Al3Ni2 in Immm; PET-MAD-S 1.6 (machine-learned potential) (remark: without LO-TO splitting); maximum zone-center phonon frequency (no LO-TO splitting) 370 cm⁻¹